Simulation summary

At the DFT (LDA) level, CrMo2N3 in P-6m2 shows a density of electronic states g(E) within roughly 0.2 eV on either side of the Fermi level of 0.623 states/eV per atom. According to vdW-DF-cx, SrBaHf2O6 in P4/mmm has a ΔH_f of -3.6 eV per atom. At the PBE0@PBE level, ordered Cs0.5Rb2.5AuGe4 in Pmm2 (remark: doubtful: the step to a band edge, which was taken from another method's bands, may not hold here) shows a computed smallest direct gap of 2.106 eV. At the DFT-r2SCAN level, WC-type MoP (under uniaxial strain of -1.6% in the [0001] direction) shows a density of electronic states g(E) within roughly 0.2 eV on either side of the Fermi level of 0.399 states/eV per atom, a mean carrier speed at the Fermi energy of 6.071 10⁵ m/s, a strain energy per atom of 4.979 meV atom⁻¹ and a σ (uniaxial, tension positive) of -6.836 GPa. At the PBE+D2 level, V3S4Se2 in P-3m1 (under uniaxial strain of +1% in the [11-20] direction) (remark: doubtful) shows a total magnetic moment per atom of 0.0 μB per atom. At the DFT-PBEsol level, Cu2La in P6/mmm shows a density of electronic states g(E) within roughly 0.2 eV on either side of the Fermi level of 0.598 states/eV per atom, a mean carrier speed at the Fermi energy of 5.511 10⁵ m/s, a Drude ħω_p (rms average over x, y and z) of 5.266 eV, an in-plane Drude plasma frequency of 5.676 eV, a Drude ħω_p (c-axis component) of 4.333 eV and a (ρλ)_avg over directions of 11.01 10⁻¹⁶ Ω m². According to DFT (LDA), CuAu-ordered Ga0.5Al0.5As (under uniaxial strain of -3% in the [100] direction) has a V/N of 22 Å³ per atom. According to GFN1-xTB (tight binding), Ga6P5As in Pmm2 (+0.8% biaxial strain in the (100) plane) has a V/N of 23 Å³ per atom.